Computed values

Sc2ZnGeO6 (space group #164) was studied in r2SCAN+D3(BJ), where its energy of formation equals -2.4 eV per atom.
Within SevenNet-0+D3(BJ) (machine-learned potential), Sc3LaO6 (space group #44) (+0.5% biaxial strain in the (010) plane) is found to have a volume of 13 Å³ per atom.